DFT results

DFT (r2SCAN) predicts that scandium-site tungsten (W_Sc) in zircon ScVO₄ (1 in every 6 substituted) (remark: doubtful: the result may have an error that comes from the set-up or the analysis) has a mean dopant-site bond length (CN = 8) of 2.174 Å. DFT-PBEsol predicts that barium-site zirconium (ZrBa) in scheelite-type BaWO₄ (1 in every 4 substituted) has a mean dopant-site bond length (CN = 8) of 2.229 Å and a change in cell volume per atom of -18.11 %.